Task: estimate the WC result for tetragonal In₅MgNi (space group P4/mmm).
Answer: density of states N(E) averaged over approximately E_F ± 0.4 eV 0.436 states/eV per atom

Q: What does DFT-PBEsol give for V_{Cu}× in tetragonal CuIr₂Ta (space group P4/mmm) (supercell size: 32 atoms, reference: pure elements)?
A: The energy of formation is 1.84 eV.

Q: What does DFT-PBEsol give for MnFe2Al3 (space group P2/m)?
A: The density of states N(E) averaged over approximately E_F ± 0.4 eV is 0.918 states/eV per atom, the degree of spin polarisation around E_F is -49.22 % and the highest spin moment of any atom is 2.227 μB.

Q: What does DFT-r2SCAN give for the (11-20) surface of RbScGeBr6 (space group P312) (3.5 Å film)?
A: The VBM depth below vacuum is 6.43 eV.